Computed values

compound, symmetry, method, remark, net magnetic moment [μB/atom]
monoclinic BaPdTl intermetallic, C2/m, r2SCAN, -, 0.00
orthorhombic CsCu₂NbTe₄ (cesium copper niobium telluride), Pma2, r2SCAN+rVV10, -, 0.00
rhombohedral YAlO₃ (yttrium aluminum oxide), R3̄c, BEEF-vdW, -, 0.00
orthorhombic Sr₄ScAl₃O₁₀ (strontium scandium aluminum oxide), Pnc2, r2SCAN, -, 0.00
cubic Li₃OI, Pm3̄m, r2SCAN, -, 0.00
tetragonal UAl₄ intermetallic, I4/mmm, r2SCAN, -, 0.00
TiNbN2, R-3m, r2SCAN, -, 0.00
cubic RbMgCl₃ (rubidium magnesium chloride), Pm3̄m, r2SCAN, -, 0.00
K2CoIrS4, P2/m, r2SCAN+rVV10, -, 0.00
trigonal Y₂Zr₄Mo₉Re₃ intermetallic, P3̄m1, PBE, -, 0.00
orthorhombic DyAlO₃ (dysprosium aluminum oxide), Imma, r2SCAN, 4f moments left out, 0.00
trigonal CuNbF₆ (copper niobium fluoride), P3̄1c, r2SCAN, -, 0.00
hexagonal ZrRe₅₃ intermetallic, P6̄m2, PBEsol, -, 0.00
CdI2-type CoO₂, -, r2SCAN+U, -, 0.00
cubic ZnS₂ (zinc sulfide), Pa3̄, r2SCAN, -, 0.00
Ba4ScRh5, Cmmm, r2SCAN, the magnetic order is undecided, 0.05
monoclinic K₆CuBiO₂ (potassium copper bismuth oxide), C2/m, r2SCAN+rVV10, -, 0.00
orthorhombic Sr₂CuFeO₅ (strontium copper iron oxide), Pmmm, r2SCAN+U, -, 0.49
orthorhombic CaPdH (calcium palladium hydride), Cmcm, r2SCAN, -, 0.00
hexagonal YBr₂F, P6₃/mmc, r2SCAN+rVV10, -, 0.00
Mg2CuSb2, I-42d, r2SCAN, -, 0.00
Na2PtH6, P63mc, r2SCAN, -, 0.00
hexagonal Os₂B₃ (osmium boride), P6₃/mmc, r2SCAN, -, 0.00
LaRuSi, P4/nmm, PBE, -, 0.00